## amorphous In-Ga-Zn oxide (In:Ga:Zn = 1:3:2), Zn atom (bonded to 4 O; 3.42 Å from the defect) at interstitial H (charge -1; as H on metal; nearest metals Ga at 1.6 Å, Zn at 2.0 Å, Ga at 2.6 Å, Ga at 2.9 Å and Ga at 3.0 Å)
LAK on r2SCAN geometries results
remark: such values missed their lab check; a learned potential made the glass; usually not the lowest form at this charge
C_Q(⁶⁷Zn): 23.2 MHz

## gas-phase dissociation AlMe(OtBu)⁺ → AlMe⁺ + OtBu
ωB97M-V//ωB97X-D3(BJ) results
remark: not checked against measurements
dissociation energy D_0: 4.96 eV

## c-BN, point defect V_B, charge -2, spin 1/2, about C3v symmetry, nucleus: B with 4 N at 1.47 to 1.60 Å, 3.06 Å from the atom with the most spin, mean of 6 alike
DD-PBE0 on HSE06 geometries results
isotropic hyperfine parameter a for ¹¹B: -2.14 MHz
¹¹B anisotropic hyperfine constant b (A∥ = a + 2b): 0.67 MHz
¹¹B quadrupolar coupling constant C_Q: -1.38 MHz
net unpaired spin inside the atomic Voronoi polyhedron: -0.001 electrons

## amorphous InGaZnO4 (cooled at 3 K/ps), H on metal at an O vacancy holding one H (charge +1)
LAK on r2SCAN geometries results
remark: such values missed their lab check, which had only other elements; a learned potential made the glass; some sites include a lasting rearrangement of the glass
size of the quadrupole coupling C_Q of ²H (mean over the 3 sites where it's bonded to 1 In and 1 Ga): 0.080 MHz
size of the quadrupole coupling C_Q of ²H (mean over the 5 sites where it's bonded to 1 In and 1 Zn): 0.048 MHz